DFT results

crystal, system, method, remark, result
(101) face of α-cristobalite (SiO₂) bearing 4.9 single silanols (≡Si–OH) per square nanometre, "reaction Mg-O-H* + GaMe3 → Mg-O-GaMe2* + CH4 (next cycle's ligand exchange; following O-H* + MgCp2 → O-Mg(C5H5)* + CpH and then O-Mg(C5H5)* + H2O → O-Mg(OH)* + CpH; the grafted Mg is bonded to two O and one OH of the surface), simulation cell of area 1.63 nm²", HSE06-D3(BJ)//r2SCAN+rVV10, r2SCAN+rVV10 missed its lab check on barriers; a higher saddle may lie on the way; the starting surface has a lower form, E(TS) − E(adsorbed reactants) 1.36 eV; energy of the activated complex with the isolated reactants taken as zero 0.08 eV; ΔE‡_rev (adsorbed products → TS) 1.38 eV
W(110) with 0.9 F/nm² on the terrace, "etch step *WF5 + *F → WF6(g) (the W is an adatom, and takes F from the terrace), cell area 1.13 nm²", r2SCAN+rVV10, not checked against measurements; a higher saddle may lie on the way; its electronic state is in doubt; the initial surface has a lower form; the path was followed in a higher electronic state; the saddle may be that of another motion, Ea 1.99 eV
bare GaN(101̄0) surface, "reaction B(C2H5)3(g) → B(C2H5)2* + C2H5* (dissociative adsorption; B(C2H5)2 goes to the N atom and C2H5 to the Ga atom) at two top atoms that face each other across a trough (bare Ga and bare N), surface supercell of 1.32 nm²", HSE06-D3(BJ)//r2SCAN+rVV10, r2SCAN+rVV10 missed its lab check on barriers, "surface reaction barrier from the adsorbed reactant, E_act 0.55 eV; ΔE‡ measured from the infinitely separated reactants -1.24 eV; energy barrier of the reverse step 0.81 eV; overall reaction barrier, maximum energy rise from any state to a subsequent state 0.55 eV"
MgCl₂ (101̄4) surface, "ligand transfer Cl* + HI → I* + HCl, which hands I to a top Mg atom (originally bonded to 5 Cl), cell area 1.56 nm²", r2SCAN+rVV10, this method missed its lab check on barriers; a lower path may exist; the saddle may be that of another motion, "forward activation barrier starting from the adsorbed reactant 0.84 eV; relative energy of the transition state, with the separated reactants as zero 0.51 eV; barrier for the reverse step, starting from the adsorbed products 0.24 eV"
GeO₂ (amorphous), "reaction Ge-O + CH3OH → Ge-OCH3 + H-O of one molecule with one Ge-O bond, mean from a sample of 3 typical bonds", r2SCAN on r2SCAN+rVV10 geometries, "barely checked against measurements; a learned potential made the glass; probably about 0.2 eV too low, to judge by coupled cluster on molecules; at some sites the attacked bond doesn't fully break; at some sites a higher saddle may lie on the way; at some sites it includes the molecule's move from another atom, where it may react more easily", activation energy Ea from the lowest-energy pre-reaction state at the bond 1.28 eV
"Si(110), with one H on each top Si atom", "etch step F2(g) → F (on a further H) + F (on a further Si), with the surface's Si-H parted, which frees HF (the first reaction of F2 near the Si-H end group's bond of (*Si)(*SiH)2SiH), 1.25 nm² cell", r2SCAN+rVV10, this method missed its lab check on barriers; another bond may react more easily; no saddle was found, activation energy relative to the start of the reaction path 0.00 eV
"hydroxylated rutile SnO2(110), with 4.7 terminal OH and 4.7 bridging OH per nm²", "reaction OH* + AcOH → OAc* + H2O (surface group's replacement), 1.29 nm² cell", HSE06-D3(BJ)//r2SCAN+rVV10, not checked against measurements; sensitive to the slab's thickness, "surface reaction barrier from the adsorbed reactant, E_act 1.07 eV; ΔE‡ measured from the infinitely separated reactants 0.31 eV; ΔE‡_rev (adsorbed products) 0.80 eV"
"hydroxylated monoclinic HfO2(-111), with 2.3 terminal OH and 2.3 bridging OH per nm²", "reaction O-H* + InMe3 → O-InMe2* + CH4 (first ligand exchange), 1.31 nm² cell", HSE06-D3(BJ)//r2SCAN+rVV10, r2SCAN+rVV10 missed its lab check on barriers, "surface reaction barrier from the adsorbed reactant, E_act 0.73 eV; ΔE‡ measured from the infinitely separated reactants -0.69 eV; ΔE‡_rev (adsorbed products) 1.37 eV; energetic span of the reaction path, desorption included (largest rise from any state to a later one) 0.73 eV"
Ru(101̄0) with 1.1 F/nm² on the terrace, "etch step *RuO3 + *F → RuO3F(g) (the Ru is an adatom, and takes F from the terrace), cell area 0.92 nm²", r2SCAN+rVV10, not checked against measurements; r2SCAN+rVV10's magnetism here may be an artefact, activation energy from the initial state 0.32 eV
hydrogen-terminated germanium (111) with one Ge-H bond per top-layer atom, "etch step (*Ge)GeH3 + H2O(g) → *GeH + GeH3(OH)(g) (H2O breaking the last Ge-Ge back bond), in-plane cell area of 1.25 nm²", r2SCAN+rVV10, this method missed its lab check on barriers, "E(TS) − E(adsorbed reactants) 1.58 eV; transition-state energy minus the sum of the isolated reactant energies 1.44 eV; ΔE‡_rev (adsorbed products → TS) 1.17 eV; overall reaction barrier, taken as the greatest climb from any state to a later one on the energy profile including desorption 1.58 eV"
fluorinated w-ZnO(101̄0) (11.9 F/nm²), "ligand transfer F* + Sn(CH3)4 → CH3* + SnF(CH3)3, which hands CH3 to a top Zn atom (originally bonded to 4 F and 1 O), cell area 1.34 nm²", RPBE//r2SCAN+rVV10, "r2SCAN+rVV10 missed its lab check on barriers; the surface is metastable, as it has a lower form", "forward activation barrier starting from the adsorbed reactant 1.20 eV; relative energy of the transition state, with the separated reactants as zero 1.68 eV; barrier for the reverse step, starting from the adsorbed products 0.99 eV"
H-terminated 4H-SiC(0001) (one H per surface Si atom), "etch step (*C)SiH3 + *Si-H → *C-*Si + SiH4(g), where the two that stay were already bonded before the step (SiH4 leaving, with a neighbour's H; once the site has reacted with 2 H2), in-plane cell area of 0.98 nm²", rev-vdW-DF2//r2SCAN+rVV10, r2SCAN+rVV10 missed its lab check on barriers; on the hexagonally stacked one of this polytype's two terraces, "Ea 1.16 eV; overall reaction barrier, taken as the greatest climb from any state to a later one on the energy profile including desorption 1.16 eV"
clean (110) surface of InP, "reaction Sb(CH3)3(g) → Sb(CH3)2* + CH3* (dissociative adsorption; Sb(CH3)2 goes to the P atom and CH3 to the In atom) at two bonded surface atoms (bare In and bare P), simulation cell of area 1.47 nm²", rev-vdW-DF2//r2SCAN+rVV10, r2SCAN+rVV10 missed its lab check on barriers; a higher saddle may lie on the way, E(TS) − E(adsorbed reactants) 1.78 eV; energy of the activated complex with the isolated reactants taken as zero 0.80 eV; Ea (reverse) 1.94 eV
CaMgSi₂O₆ (amorphous), "reaction Si-O + HF → Si-F + H-O of one molecule with one Si-O bond, scission of a representative 1.65 Å bond, with 4 O around the attacked silicon and 2 Si subtending 121° at the leaving oxygen", r2SCAN+rVV10, "barely checked against measurements; a learned potential made the glass; other bonds change too; probably about 0.2 eV too low, to judge by coupled cluster on molecules; the search is unsure in glasses with a metal; includes the molecule's move from another atom, where it may react more easily", activation energy Ea from the lowest-energy pre-reaction state at the bond 1.80 eV
AlN(0001)-(2×2):H with N adatoms, "reaction GeH4(g) + H* → GeH3* + H2(g) (exchange with a surface group; the molecule's H atom bonds to the surface group's H atom, and the rest of the molecule stays on the surface) at a surface N adatom, surface supercell of 1.00 nm²", RPBE//r2SCAN+rVV10, not checked against measurements, "surface reaction barrier from the adsorbed reactant, E_act 2.90 eV; ΔE‡ measured from the infinitely separated reactants 3.00 eV; energetic span of the reaction path, desorption included (largest rise from any state to a later one) 3.00 eV"
clean Al(111), "reaction AlMe3 → AlMe2* + Me* (dissociative adsorption), surface supercell of 1.10 nm²", RPBE//r2SCAN+rVV10, r2SCAN+rVV10 missed its lab check on barriers, "surface reaction barrier from the adsorbed reactant, E_act 0.19 eV; ΔE‡ measured from the infinitely separated reactants 0.35 eV; energy barrier of the reverse step 0.08 eV; overall reaction barrier, maximum energy rise from any state to a subsequent state 0.35 eV"
Ge/Si(001)-2×1 with its top layer made of Ge and nothing else adsorbed, "reaction Ga(C2H5)2* → GaC2H5* + H* + C2H4(g) (β-hydride elimination; the group's β H atom goes to a surface Ge atom that is three or more bonds from its site) at the two atoms of one dimer (Ge-Ga(C2H5)2 and Ge-H), simulation cell of area 2.36 nm²", HSE06-D3(BJ)//r2SCAN+rVV10, not checked against measurements; the surface rearranged as it relaxed, Ea 1.00 eV; ΔE‡_rev (adsorbed products → TS) 0.74 eV
clean InAs(001) β2(2×4), "reaction Ga(CH3)3(g) → Ga(CH3)2* + CH3* (dissociative adsorption; Ga(CH3)2 goes to the As atom and CH3 to the In atom) at a threefold atom at the trench's edge and the dimer atom that it bears (bare In and bare As), surface supercell of 2.96 nm²", HSE06-D3(BJ)//r2SCAN+rVV10, r2SCAN+rVV10 missed its lab check on barriers, "surface reaction barrier from the adsorbed reactant, E_act 0.00 eV; ΔE‡ measured from the infinitely separated reactants -0.92 eV; energy barrier of the reverse step 0.46 eV; overall reaction barrier, maximum energy rise from any state to a subsequent state 0.00 eV"
"NH₂/OH/NH-terminated a-Si₂N₂O (1.7, 3.4 and 3.4 groups/nm², respectively)", "etch step (*NH)2(*O)Si(OH) + HF(g) + H2O(g) → (*NH)(*O)SiF(OH) + *NH2 + H2O(g) (HF breaking the Si-N back bond, with H2O as the proton's relay), Si site with initial bond lengths Si-O 1.62, 1.66 Å and Si-N 1.70, 1.73 Å, breaking the 1.73 Å bond, 1.18 nm² cell", HSE06-D3(BJ)//r2SCAN+rVV10, "r2SCAN+rVV10 missed its lab check on barriers; a higher saddle may lie on the way; its edge-sharing tetrahedra may be unusually reactive; one patch of a glass that a learned potential made; one site of one small amorphous model; the surface is metastable, as it has a lower form", E(TS) − E(adsorbed reactants) 1.37 eV
β-Si3N4(10-10) with 4.5 NH2 and 4.5 NH per nm², "etch step (*N)3SiF + HCl(g) → (*N)2SiClF + *NH (HCl breaking the Si-N back bond), 1.32 nm² cell", r2SCAN+rVV10, this method missed its lab check on barriers; a higher saddle may lie on the way; a proton is already shared or passed in the adsorbed state, E(TS) − E(adsorbed reactants) 2.18 eV
InF₃ (011̄2) surface, "ligand transfer F* + BCl3 → Cl* + BFCl2, which hands Cl to a top In atom (originally bonded to 6 F; already with 2 Cl in place of as many F), cell area 1.17 nm²", HSE06-D3(BJ)//r2SCAN+rVV10, r2SCAN+rVV10 missed its lab check on barriers; the saddle may be that of another motion, "forward activation barrier starting from the adsorbed reactant 0.91 eV; relative energy of the transition state, with the separated reactants as zero -0.39 eV; reverse barrier (from the adsorbed state) 1.16 eV"
clean GaAs(110) surface under −1.5% in-plane strain, "reaction AsH3(g) → AsH2* + H* (dissociative adsorption; AsH2 goes to the Ga atom and H to the As atom) at two bonded surface atoms (bare Ga and bare As), surface supercell of 1.31 nm²", ωB97M-V//r2SCAN+rVV10, r2SCAN+rVV10 missed its lab check on barriers, "surface reaction barrier from the adsorbed reactant, E_act 1.50 eV; ΔE‡ measured from the infinitely separated reactants 0.84 eV; energy barrier of the reverse step 1.02 eV"
HfSiO₄ (amorphous), "reaction Si-O + CH3OH → Si-OCH3 + H-O of one molecule with one Si-O bond, at one 1.6 Å bond chosen for a low-energy saddle point, where the Si under attack has 4 O neighbours and the leaving O has 1 Si and 1 Hf, its other bond lying at 151° to this one", PBE0-D3(BJ) on r2SCAN+rVV10 geometries, "barely checked against measurements; a learned potential made the glass; other bonds change too; probably about 0.2 eV too low, to judge by coupled cluster on molecules; the search is unsure in glasses with a metal; includes the molecule's move from another atom, where it may react more easily; the attacked bond doesn't fully break", activation energy Ea from the lowest-energy pre-reaction state at the bond 1.41 eV
H/InN(0001̄), "reaction NH2(g) + H* → NH3(g) (abstraction by a radical) at a surface N atom, three-quarters of the surface atoms H-terminated, A = 1.30 nm² per cell", HSE06-D3(BJ)//r2SCAN+rVV10, r2SCAN+rVV10 missed its lab check on barriers; the barrier may be largely the molecule's release from another site, "surface reaction barrier from the adsorbed reactant, E_act 0.61 eV; ΔE‡ measured from the infinitely separated reactants 0.03 eV; ΔE‡_rev (adsorbed products) 0.56 eV"